Computed values

rhombohedral ordered Ga<sub>0.5</sub>In<sub>0.5</sub>As in R-3m
functional: SOGGA
in-plane ρλ product: 7.884 10⁻¹⁶ Ω m²
ρλ figure of merit for c-axis transport: 7.980 10⁻¹⁶ Ω m²

tetragonal Ta<sub>2</sub>SrSi<sub>2</sub>C in P4/mmm
functional: GGA-PBEsol
in-plane ρλ product: 22.16 10⁻¹⁶ Ω m²
ρλ figure of merit for c-axis transport: 54.05 10⁻¹⁶ Ω m²
Poisson's ratio (Voigt–Reuss–Hill average): 0.252
polycrystalline longitudinal elastic wave velocity v<sub>l</sub>: 5.638 km/s
transverse elastic wave velocity in the polycrystal: 3.248 km/s
Debye temperature Θ<sub>D</sub> from the average sound velocity: 413.8 K

trigonal Si<sub>2</sub>CGe in P3m1, +2.4% biaxial strain parallel to (0001), zero out-of-plane strain
functional: r2SCAN meta-GGA
in-plane ρλ product: 44.35 10⁻¹⁶ Ω m²
energy difference ΔE with respect to the unstrained lattice: 13.00 meV/atom
mean in-plane stress σ<sub>∥</sub> (positive = tensile): 5.629 GPa

ZnNi2AuN (zinc nickel gold nitride) in P4/mmm, in the unit cell of MgNi2AuN
functional: GGA-PBEsol
in-plane ρλ product: 13.82 10⁻¹⁶ Ω m²
ρλ figure of merit for c-axis transport: 10.38 10⁻¹⁶ Ω m²

α-Pt<sub>2</sub>Si
functional: rMS-RPBEl
in-plane ρλ product: 17.63 10⁻¹⁶ Ω m²
ρλ figure of merit for c-axis transport: 6.079 10⁻¹⁶ Ω m²

tetragonal AlRhRuTa in I-4m2
functional: r2SCAN meta-GGA
in-plane ρλ product: 154.4 10⁻¹⁶ Ω m²
ρλ figure of merit for c-axis transport: 5.686 10⁻¹⁶ Ω m²

hexagonal AuBaSi in P-6m2
functional: GGA-PBEsol
in-plane ρλ product: 11.78 10⁻¹⁶ Ω m²
ρλ figure of merit for c-axis transport: 59.23 10⁻¹⁶ Ω m²

tetragonal ordered Hf<sub>0.5</sub>Zr<sub>0.5</sub>In<sub>0.5</sub>Al<sub>0.5</sub> in P4mm, cell parameters taken from HfTiInAl
functional: r2SCAN meta-GGA
in-plane ρλ product: 8.365 10⁻¹⁶ Ω m²

tetragonal GaMoW in I4mm, cell parameters taken from TaMoGa
functional: GGA-PBEsol
in-plane ρλ product: 10.84 10⁻¹⁶ Ω m²
ρλ figure of merit for c-axis transport: 7.304 10⁻¹⁶ Ω m²

trigonal Ag<sub>2</sub>ZrLaSb<sub>2</sub> in P-3m1
functional: GGA-PBEsol
in-plane ρλ product: 31.48 10⁻¹⁶ Ω m²
ρλ figure of merit for c-axis transport: 14.69 10⁻¹⁶ Ω m²
Poisson's ratio (Voigt–Reuss–Hill average): 0.333
polycrystalline longitudinal elastic wave velocity v<sub>l</sub>: 3.938 km/s
transverse elastic wave velocity in the polycrystal: 1.972 km/s
Debye temperature Θ<sub>D</sub> from the average sound velocity: 231.9 K

tetragonal TaSi in I4<sub>1</sub>/amd, cell parameters taken from TaAl
functional: r2SCAN meta-GGA
in-plane ρλ product: 8.702 10⁻¹⁶ Ω m²
ρλ figure of merit for c-axis transport: 9.520 10⁻¹⁶ Ω m²

tetragonal PtTa<sub>2</sub> in I4/mcm
functional: GGA-PBEsol
in-plane ρλ product: 16.53 10⁻¹⁶ Ω m²
ρλ figure of merit for c-axis transport: 12.48 10⁻¹⁶ Ω m²
Poisson's ratio (Voigt–Reuss–Hill average): 0.308
polycrystalline longitudinal elastic wave velocity v<sub>l</sub>: 4.750 km/s
transverse elastic wave velocity in the polycrystal: 2.502 km/s
Debye temperature Θ<sub>D</sub> from the average sound velocity: 322.0 K

AuO in P42/mmc
functional: BEEF-vdW
in-plane ρλ product: 20.80 10⁻¹⁶ Ω m²
ρλ figure of merit for c-axis transport: 16.94 10⁻¹⁶ Ω m²

trigonal ZrCuSe<sub>2</sub> in P-3m1
functional: GGA-PBEsol
in-plane ρλ product: 11.01 10⁻¹⁶ Ω m²
ρλ figure of merit for c-axis transport: 66.18 10⁻¹⁶ Ω m²

hexagonal AlMo in P6<sub>3</sub>/mmc
functional: r2SCAN meta-GGA
in-plane ρλ product: 7.135 10⁻¹⁶ Ω m²
ρλ figure of merit for c-axis transport: 7.460 10⁻¹⁶ Ω m²

BaPt2In in R-3m
functional: GGA-PBEsol
in-plane ρλ product: 12.68 10⁻¹⁶ Ω m²
Poisson's ratio (Voigt–Reuss–Hill average): 0.308
polycrystalline longitudinal elastic wave velocity v<sub>l</sub>: 3.062 km/s
transverse elastic wave velocity in the polycrystal: 1.613 km/s
Debye temperature Θ<sub>D</sub> from the average sound velocity: 183.3 K

tetragonal GaAuTiSc in P4mm, cell parameters taken from ScTiIrGa
functional: GGA-PBEsol
in-plane ρλ product: 9.768 10⁻¹⁶ Ω m²
ρλ figure of merit for c-axis transport: 17.23 10⁻¹⁶ Ω m²

LaYSeS in R3m
functional: r2SCAN meta-GGA
in-plane ρλ product: 18.73 10⁻¹⁶ Ω m²
ρλ figure of merit for c-axis transport: 44.58 10⁻¹⁶ Ω m²

Sc2TeSe in P-6m2, +1.5% uniaxial strain along [0001]
functional: GGA-PBEsol
in-plane ρλ product: 21.54 10⁻¹⁶ Ω m²
ρλ figure of merit for c-axis transport: 15.42 10⁻¹⁶ Ω m²
energy difference ΔE with respect to the unstrained lattice: 1.483 meV/atom
uniaxial stress σ (positive in tension): 1.163 GPa

tetragonal Ni<sub>2</sub>CuSc<sub>3</sub> in P4/mmm
functional: GGA-PBEsol
in-plane ρλ product: 7.530 10⁻¹⁶ Ω m²
ρλ figure of merit for c-axis transport: 10.62 10⁻¹⁶ Ω m²
Poisson's ratio (Voigt–Reuss–Hill average): 0.311
polycrystalline longitudinal elastic wave velocity v<sub>l</sub>: 5.614 km/s
transverse elastic wave velocity in the polycrystal: 2.939 km/s
Debye temperature Θ<sub>D</sub> from the average sound velocity: 391.3 K

Ag, +1.6% uniaxial strain parallel to [111]
functional: SCAN
in-plane ρλ product: 8.437 10⁻¹⁶ Ω m²
ρλ figure of merit for c-axis transport: 8.569 10⁻¹⁶ Ω m²
energy difference ΔE with respect to the unstrained lattice: 1.131 meV/atom
uniaxial stress σ (positive in tension): 1.723 GPa

rhombohedral Ni<sub>2</sub>BaSi in R-3m
functional: r2SCAN meta-GGA
in-plane ρλ product: 7.942 10⁻¹⁶ Ω m²
ρλ figure of merit for c-axis transport: 55.38 10⁻¹⁶ Ω m²

tetragonal Pt<sub>2</sub>TiSc in P4/mmm, cell parameters taken from ScTiNi<sub>2</sub>
functional: r2SCAN meta-GGA
in-plane ρλ product: 5.853 10⁻¹⁶ Ω m²
ρλ figure of merit for c-axis transport: 6.693 10⁻¹⁶ Ω m²

NiAs-type SnAu
functional: GGA-PBEsol
in-plane ρλ product: 10.34 10⁻¹⁶ Ω m²
ρλ figure of merit for c-axis transport: 11.99 10⁻¹⁶ Ω m²

Li in Im-3m, -2.4% uniaxial strain along [001]
functional: GGA-PBEsol
in-plane ρλ product: 9.427 10⁻¹⁶ Ω m²
ρλ figure of merit for c-axis transport: 9.396 10⁻¹⁶ Ω m²
energy difference ΔE with respect to the unstrained lattice: -0.142 meV/atom
uniaxial stress σ (positive in tension): 0.092 GPa

tetragonal CuScY<sub>2</sub> in P4mm
functional: r2SCAN meta-GGA
in-plane ρλ product: 10.00 10⁻¹⁶ Ω m²
ρλ figure of merit for c-axis transport: 25.86 10⁻¹⁶ Ω m²

hexagonal Al<sub>2</sub>Ni<sub>3</sub>Ca in P6/mmm
functional: GGA-PBEsol
in-plane ρλ product: 36.04 10⁻¹⁶ Ω m²
ρλ figure of merit for c-axis transport: 6.596 10⁻¹⁶ Ω m²
Poisson's ratio (Voigt–Reuss–Hill average): 0.246
polycrystalline longitudinal elastic wave velocity v<sub>l</sub>: 6.434 km/s
transverse elastic wave velocity in the polycrystal: 3.734 km/s
Debye temperature Θ<sub>D</sub> from the average sound velocity: 503.5 K

ZrAg2Ga in I4/mmm
functional: r2SCAN meta-GGA
in-plane ρλ product: 15.75 10⁻¹⁶ Ω m²
ρλ figure of merit for c-axis transport: 11.48 10⁻¹⁶ Ω m²

tetragonal CoRuCaAs<sub>2</sub> in I-4m2
functional: GGA-PBEsol
in-plane ρλ product: 18.67 10⁻¹⁶ Ω m²
ρλ figure of merit for c-axis transport: 11.80 10⁻¹⁶ Ω m²
Poisson's ratio (Voigt–Reuss–Hill average): 0.274
polycrystalline longitudinal elastic wave velocity v<sub>l</sub>: 4.085 km/s
transverse elastic wave velocity in the polycrystal: 2.280 km/s
Debye temperature Θ<sub>D</sub> from the average sound velocity: 294.6 K

tetragonal InCuSn<sub>2</sub> in P4/mmm
functional: GGA-PBEsol
in-plane ρλ product: 7.979 10⁻¹⁶ Ω m²
ρλ figure of merit for c-axis transport: 7.949 10⁻¹⁶ Ω m²
Poisson's ratio (Voigt–Reuss–Hill average): 0.449

hexagonal Al<sub>2</sub>Rh<sub>3</sub>La in P6/mmm
functional: GGA-PBEsol
in-plane ρλ product: 21.45 10⁻¹⁶ Ω m²
ρλ figure of merit for c-axis transport: 5.483 10⁻¹⁶ Ω m²
Poisson's ratio (Voigt–Reuss–Hill average): 0.279
polycrystalline longitudinal elastic wave velocity v<sub>l</sub>: 5.582 km/s
transverse elastic wave velocity in the polycrystal: 3.090 km/s
Debye temperature Θ<sub>D</sub> from the average sound velocity: 397.7 K

BaY in P-6m2
functional: GAM
in-plane ρλ product: 18.93 10⁻¹⁶ Ω m²
ρλ figure of merit for c-axis transport: 17.86 10⁻¹⁶ Ω m²